Calculated properties

ordered Mg0.5Cd0.5S (space group R-3m, no. 166), -0.8% strain applied along the [11-20] axis | DFT-PBE (remark: doubtful) | hole mass (harmonic mean over directions) 0.762 m_e
GeN4O2Si2Ti (space group P1, no. 1), +1.2% strain applied along the [010] axis | MACE-MPA-0 (machine-learned potential) | energy relative to the unstrained cell 0.892 meV/atom | uniaxial stress, positive in tension 1.779 GPa